Simulation summary

Formula  Functional  Remark  Distance to the nearest Rh atom (at the easiest hop's saddle) [Å]  Height above the clean surface's outermost atom (at the easiest hop's saddle) [Å]  Bader charge (at the easiest hop's saddle) [e]  Magnitude of its Hirshfeld spin moment (at the easiest hop's saddle) [μB]
a single Ru adatom on Rh(111) under 1.5% of biaxial tension  DFT (PBEsol)  functionals disagree on its spin  2.32  1.76  0.19  1.71
single Ru adatom on a pseudomorphic Rh monolayer on Ru(0001)  r²SCAN+rVV10  the added element's arrangement is assumed  2.41  1.93  0.24  2.60